Simulation summary

* CaGe4O9 [C2], +0.5% biaxial strain in the (010) plane: LDA calculated energy band gap 3.44 eV
* MgPb2ZnTe4 [R3m], on the lattice of MgHg2ZnTe4: r2SCAN+rVV10+SOC calculated energy band gap 0.30 eV
* SrAu₅ [F-43m]: vdW-DF3-opt1 calculated energy band gap 0.00 eV
* Hf₂GaC [P6₃/mmc]: GGA-PBEsol calculated energy band gap 0.00 eV
* B1 MgO: PBEsol+D3 calculated energy band gap 4.61 eV [lab value: band gap 7.8 eV (magnesia)]
* BTe [Fmm2]: PBEsol+D3(BJ) calculated energy band gap 1.03 eV
* CdHgZnSe3 [Pmm2], on the lattice of CdHgZnS3: PBEsol0 calculated energy band gap 1.85 eV
* CaTl2SiSe4 [I-42m]: GGA-PBEsol calculated energy band gap 0.66 eV
* Sr₂MgZn [P4mm]: rVV10 (remark: doubtful: it relaxed to a cell whose proportions differ from the given one's by over 8%) calculated energy band gap 0.00 eV
* KCuO [I4/mmm]: HISS calculated energy band gap 3.45 eV
* NaIH₆ [R-3m]: r2SCAN-L calculated energy band gap 0.74 eV
* TaTiC [Pmmn]: HSE calculated energy band gap 0.00 eV